DFT results

We ran DFT-PBEsol on ZnCd2SeTe2 (Cm, monoclinic) and found that its formation energy from the elements is -0.45 eV per atom.
When SnGeSi6 (P-42m, tetragonal) ((001) plane strained biaxially by +2.4%, remaining dimensions unchanged) is calculated with DFT (r2SCAN), the average nearest-neighbour interatomic distance is 2.446 Å, the minimum first-shell distance around Ge is 2.458 Å and the distance from Ge to its farthest first-shell neighbor is 2.458 Å.
When InSbTe3 (R3m, rhombohedral) is calculated with r²SCAN+D3(BJ) (remark: doubtful: the gap is so narrow that the bands may be crossed or inverted), the calculated minimum direct band gap is 0.761 eV.
We ran DFT (r2SCAN) on CsCaCO3F (P-6m2) and found that its CBM effective mass is 0.53 mₑ.
We ran TASK on InGaSTe2 (Cc) and found that its calculated VBM–CBM gap is 2.31 eV.
We ran HSE12s on Bi2Mn2Eu (P-3m1, trigonal) (remark: not the ground state) and found that its Debye characteristic temperature from elastic data is 189.4 K.
We ran vdW-DF-C09 on HgNaCsSe2 (I-4m2, tetragonal) and found that its reciprocal of the direction-averaged inverse hole effective mass is 0.257 mₑ, its G_Hill is 13.77 GPa, its modulus of elasticity (Hill average) is 34.54 GPa, its C11 is 49.52 GPa and its C12 is 15.55 GPa.
When SnInNaF6 (P312, trigonal) is calculated with DFT (LDA), the calculated minimum direct band gap is 3.443 eV.